First-principles data

formula & space group & theory & result \\
\hline
AgMgF6 & P-31c & r2SCAN & CBM effective mass 12.00 m₀ \\
CaMoO3 & P-1 & r2SCAN+U & Bader partial charge averaged over Ca sites 1.60 e; Bader partial charge averaged over Mo sites 2.32 e; Bader partial charge averaged over O sites -1.31 e \\
CsLi2(OH)3 & P21/m, monoclinic & r2SCAN & first-order pressure coefficient of the electronic gap 240 meV/GPa; calculated V(dE_g/dV) -6.17 eV; calculated change in the smallest direct energy gap per unit volumetric strain -6.17 eV; bulk modulus 25.7 GPa \\
LiAuGa2Se4 & I-4, tetragonal & HSE06 & calculated band-gap energy 1.73 eV \\
CuGeSe3 & C2/m, monoclinic & r2SCAN+rVV10 & Bader partial charge averaged over Cu sites 0.52 e; Bader partial charge averaged over Ge sites 0.95 e; Bader partial charge averaged over Se sites -0.49 e \\
Sr6IrN & C2/m, monoclinic & r2SCAN+rVV10 & ΔHf -0.28 eV/atom \\
Ba3MnS5 & I4/mcm, tetragonal & r2SCAN+rVV10 & separation of the two highest valence bands in the VBM spin channel 0.26 eV \\
LuMg2Cr3S8 & R-3m & r2SCAN & Lu 5d electron count per atom (filled states) 1.9; Lu 4f electron count per atom (filled states) 14; occupied Lu 4f band center relative to the valence band maximum -3.51 eV; Cr 3d electron count per atom (filled states) 4.6; occupied Cr 3d band center relative to the valence band maximum -1.89 eV; S 3p electron count per atom (filled states) 4.9 \\
BaIr4Ge6 & I-42m, tetragonal & r2SCAN & 450 nm reflectance 48 %; 550 nm reflectance 46 %; 633 nm reflectance 48 %; 650 nm reflectance 48 % \\
TaNb6Pd & Pm-3, cubic & r2SCAN & N(EF) including spin-orbit coupling 1.49 per eV per atom \\
Sr2Ni3CuGe2 & P3m1, trigonal & r2SCAN & Drude plasma energy ħΩ_p 5.11 eV; Fermi-surface rms average of vF 6.50 ×10⁵ m/s; ρ·λ 12.9 ×10⁻¹⁶ Ω m²; minimum plasma frequency 0.94 eV; maximum plasma energy ħω_p 6.22 eV; resistivity–mean free path product along the best axis 8.77 ×10⁻¹⁶ Ω m² \\
BiOSe & I4/mmm & r2SCAN & in-plane (ab) electron effective mass 0.22 m₀; electron effective mass along c 0.89 m₀ \\
MgRuSi & I4mm, tetragonal & r2SCAN & average atomic basin volume of magnesium from Bader analysis 5.4 Å³; average atomic basin volume of ruthenium from Bader analysis 22.2 Å³; average atomic basin volume of silicon from Bader analysis 16.1 Å³ \\
Zr2Zn & I4/mcm, tetragonal & r2SCAN & zirconium electric field gradient (Vzz) 7.45 ×10²¹ V/m²; zirconium electric field gradient (EFG) asymmetry parameter 0.84; magnitude of the Zr quadrupole coupling constant 31.7 MHz; maximum zirconium nuclear quadrupole resonance (NQR) frequency 8.60 MHz; zinc electric field gradient (Vzz) 4.32 ×10²¹ V/m²; zinc electric field gradient (EFG) asymmetry parameter 0.00 \\
Ag7Se2S2 & Cm, monoclinic & r2SCAN & Ag 4d electron count per atom (filled states) 9.8; band center ε_4d − EF of occupied Ag states -3.79 eV; Se 4p electron count per atom (filled states) 4.8; band center ε_4p − EF of occupied Se states -2.88 eV; S 3p electron count per atom (filled states) 4.9; band center ε_3p − EF of occupied S states -2.91 eV \\
Sr3Cr2ZrO9 & C2, monoclinic & r2SCAN+U & ΔHf -2.97 eV/atom \\
Mg4Au2Ga3 & P-1, triclinic & r2SCAN & Au–Ga nearest-neighbor distance 2.61 Å; Mg–Au nearest-neighbor distance 2.77 Å \\
KCu2UBr8 & P-1, triclinic & r2SCAN+U & ΔHf -1.12 eV/atom \\
Cs3Mg2PuBr9 & P-3m1, trigonal & r2SCAN+U & ΔHf -1.90 eV/atom \\
CuNbF6 & Fm-3m, cubic & r2SCAN & CBM effective mass 11.00 m₀ \\
BaLaCuTeS2 & Cmcm & r2SCAN+rVV10 & ΔHf -1.80 eV/atom \\
YAgPb & P-62m & r2SCAN & yttrium electric field gradient (Vzz) 3.36 ×10²¹ V/m²; yttrium electric field gradient (EFG) asymmetry parameter 0.79; silver electric field gradient (Vzz) -0.83 ×10²¹ V/m²; silver electric field gradient (EFG) asymmetry parameter 0.13 \\
Ca4P6O19 & P-1, triclinic & r2SCAN & elastic stiffness C44 26.8 GPa; elastic stiffness C55 36.7 GPa; elastic stiffness C66 18.3 GPa; elastic stiffness C14 -1.6 GPa; elastic stiffness C15 -5.8 GPa; elastic stiffness C16 -3.2 GPa \\
HfNbNiSi2 & C2/m, monoclinic & r2SCAN & bulk modulus 193 GPa \\